* rhombohedral Cu6Pt (R-3): DFT (r2SCAN) lattice constant a 6.803 Å, lattice constant c 6.335 Å, density 11.31 g/cm³, mean distance to the nearest neighbour 2.541 Å, mean distance from Pt to its 12 nearest neighbours 2.592 Å
* orthorhombic AuLaSrSTe2 (Cmcm): DFT (r2SCAN) formation energy -1.6 eV/atom
* trigonal BiRhBaO6 (P312), neutral O monovacancy (V_O), 27-site supercell: DFT (LDA) net spin moment of the cell 3.999 μB, largest spin moment on one atom 0.764 μB
* tetragonal CuSrAs (I4_1md), Sr-site Lu (Lu_Sr), 1-in-10 replacement: DFT (r2SCAN) substitution energy 0.5 eV
* trigonal NiFeTe (P-3m1): r2SCAN+rVV10 (remark: doubtful: differences from other cells or methods may come from unequal k-meshes, smearings or other settings) net magnetic moment 1.1 μB/atom
* CsKCd2Sb2 (P-3m1), (11-20) surface, 9.6 Å film: HISS (remark: doubtful: it includes the strain energy of another functional's geometry) surface energy 0.4 J/m2
* monoclinic ordered CdS0.2Te0.8(010) surface (Cm), 9.0-Å-thick slab: PET-OMat-S+D3(BJ) (machine-learned potential) surface energy 0.4 J/m2
* tetragonal SnInCu(101) surface (P4_2/mmc), 7.3-Å-thick slab: hybrid DFT (HSE06) density of states within about 0.2 eV of the Fermi level 0.312 states/eV per atom
* RhSbSe4 (C2/m), sheet, 1 layer: r2SCAN+D3(BJ) formation energy -0.3 eV/atom
* hexagonal AlNiGd(10-10) surface (P-62m), 11.8-Å-thick slab: hybrid DFT (HSE06) computed band gap 0.0 eV
* trigonal Ga2Cu2LaMg (P-3m1): DFT-PBEsol bulk modulus 84 GPa
* monoclinic Pt5Rh2Mo2(100) surface (C2/m), 12.4-Å-thick slab: hybrid DFT (HSE06) computed band gap 0.0 eV